Computed values

## 4H-silicon carbide, substitutional germanium impurity at the silicon site complexed with a carbon-site vacancy (GeSi–VC), 4H, charge state +1, S = 1/2, hexagonal Si and quasi-cubic C sites, approximately Cs symmetry
DD-PBE0 on HSE06 geometries results
net unpaired spin on all carbon atoms combined: 0.30 electrons
net unpaired spin on all germanium atoms combined: 0.14 electrons
net unpaired spin on all silicon atoms combined: 0.56 electrons